DFT results

Q: What does LAK with a full core hole on r²SCAN geometries give for an O atom (neighbours Ga at 1.93 Å (which has 4 O), In at 2.16 Å (5 O), In at 2.17 Å (6 O), In at 2.34 Å (6 O); 2.5 Å from the defect) at an O vacancy (charge 0; the missing O was bonded to 3 In and 1 Ga; nearest metals In at 1.8 Å, In at 2.0 Å, In at 2.2 Å, Ga at 2.4 Å and Ga at 3.3 Å) in amorphous InGaZnO$_{4}$ (a-InGaZnO$_{4}$) (broadening = 1 eV, energy calibrated to expt. ZnO peak) (remark: such values missed their lab check; a learned potential made the glass)?
A: The onset of the O K-edge absorption (where the cross-section reaches 0.25 Mb) is 531.87 eV, the centroid of the O K-edge absorption (over 528 to 548 eV) is 538.47 eV, the peak energy of the O K-edge absorption (1st of 3 peaks) is 534.2 eV, the peak energy of the O K-edge absorption (2nd of 3 peaks) is 538.3 eV and the peak energy of the O K-edge absorption (3rd of 3 peaks) is 540.3 eV.

Q: What does RPBE on r²SCAN geometries give for substitutional magnesium on an ruthenium site in a-Ru$_{50}$Ta$_{50}$ (averaged over sites) (remark: the same calculation in r2SCAN missed its lab check; a learned potential made the glass; only 1 site gave a value; sites were chosen for an easy hop of the host's atom)?
A: The activation energy of the vacancy hop relative to Ru's own (barrier difference less binding) is -0.62 eV.

Task: estimate the CCSD(T)//ωB97X-D3(BJ) result for the gas-phase dissociative electron attachment e⁻ + BEtCl → BCl + C2H5⁻ (remark: not checked against measurements).
Answer: thermochemical threshold energy at 0 K 2.70 eV

Task: estimate the r²SCAN result for an O atom (bonded to 4 In; 3.12 Å from the defect) at interstitial H (charge -1; as a hydroxyl; nearest metals In at 2.6 Å, In at 2.7 Å, In at 2.8 Å, In at 2.9 Å and In at 2.9 Å) in amorphous In$_{2}$O$_{3}$ (a-In$_{2}$O$_{3}$) (remark: not checked against measurements; a learned potential made the glass; it may ionize in a larger cell; metals trap two of the electrons, and in HSE06 such forms are almost never as stable as charge +1; includes a lasting rearrangement of the glass; without the cell's charged background, about 0.2 eV higher per unit of positive charge; with the core hole its sign may differ).
Answer: initial-state O 1s binding-energy shift (relative to its element's mean in the defect-free film) 0.09 eV and initial-state O 1s binding-energy shift (relative to the same atom without the defect) -0.12 eV

Task: estimate the rev-vdW-DF2 result for the reaction cyclo[C(CH2CH3)(O)CHCHCHCH]* → cyclo[C(CH2CH3)(O)CHCCHCH]* + H* on Rh(211) (remark: not checked against measurements).
Answer: reaction energy (each species adsorbed separately) 0.21 eV

Task: estimate the ωB97X-D3(BJ) result for gaseous MoO(NH2)⁺ (triplet, cation of: amidooxomolybdenum).
Answer: zero-point energy 0.761 eV, lowest harmonic wavenumber 208 cm-1 and highest harmonic wavenumber 3605 cm-1

Task: estimate the r²SCAN ΔSCF on r²SCAN+rVV10 geometries result for a surface Al atom (bonded to 6 Ni and 2 Al, and to Cl of the adsorbate; 0.2 Å above the adsorbate-free surface's top heavy atom) beside intact adsorbed AlMe2Cl on clean NiAl(110) (areal coverage of 1.08 per square nanometer) (remark: its lab check passed, but had no case like this; its calibration, in a metal, may not carry over).
Answer: core-level Al 2p3/2 binding energy (from the Fermi level, calibrated to one measured line) 72.88 eV

Task: estimate the PBE0-D4//rev-vdW-DF2 result for solid C3H12BN (SMILES [BH3-][N+](C)(C)C) (R3m phase, molecular solid, 1 formula unit in each primitive cell) (remark: the same calculation in rev-vdW-DF2 missed its lab check on differences between like compounds).
Answer: static sublimation energy (no vibrations) 65.4 kJ/mol, sublimation enthalpy at 298 K 59.8 kJ/mol and D4 dispersion part of the static sublimation energy 42.8 kJ/mol

Q: What does DD-PBE0 on HSE06 geometries give for a vacancy of Zn in wurtzite ZnO [P63mc] (charge +1, spin 3/2, about C3v symmetry, nucleus: Zn with 4 O at 1.91 to 2.00 Å, 3.29 Å from the atom with the most spin, mean of 3 alike)?
A: The quadrupole coupling eQVzz/h of ⁶⁷Zn is -11.6 MHz and the net spin on the atom (in its Voronoi cell) is 0.001 electrons.

Q: What does GGA-PBEsol give for a C_Si substitutional defect at the Σ5 (310)[001] symmetric tilt GB in NiSi$_{2}$ (fluorite) (solute concentration at the boundary of 1 atom/0.92 nm²) (remark: not checked against measurements)?
A: The segregation energy from a substitutional site in bulk NiSi2 (negative if bound) (most stable site) is -2.24 eV.

Q: What does transition-state theory on r²SCAN+rVV10 give for bis(ethylcyclopentadienyl)ruthenium adsorbed on a full inhibitor layer of trimethoxy(propyl)silane (bound by Si(nPr)(OMe)3 + H* → SiC5H13O2* + CH4O; 2.5 per nm²), less one molecule per cell, on OH-terminated amorphous HfO$_{2}$ (6.7 OH nm⁻²) (1.19 nm² surface unit cell, gas-phase pressure of 10 Pa) (remark: not checked against measurements; one patch of a glass that a learned potential made; with estimated vibrations)?
A: The log10 of the equilibrium fractional coverage by the intact molecule, ignoring reactions (250 °C) is -5.4.

Q: What does transition-state theory on HSE06-D3(BJ)//r²SCAN+rVV10 give for the reaction [C4H9S]* + MoCl5 → Cl* + [C4H9S]MoCl4 at a full inhibitor layer of butanethiol (bound by BuSH + OH* → C4H9S* + H2O; 2.7 per nm²) on OH-terminated amorphous TiO$_{2}$ (4.1 OH nm⁻²) (1.46 nm² surface unit cell, gas-phase pressure of 10 Pa) (remark: not checked against measurements; from a constrained structure, not a true saddle; one patch of a glass that a learned potential made; the products lie above the transition state; with estimated vibrations)?
A: The Arrhenius activation energy of the reaction from the adsorbed state (400 °C) is 0.23 eV, the log10 of the rate constant of the reaction from the adsorbed state in s⁻¹ (400 °C) is 11.5 and the log10 of the reaction probability per collision (400 °C) is 0.0.